First-principles data

Calculations on tungsten diiodide (WI2) [Cmce] with rev-vdW-DF2 yield a shortest iodine-tungsten distance of 2.814 Å and a minimum W-W distance of 2.665 Å.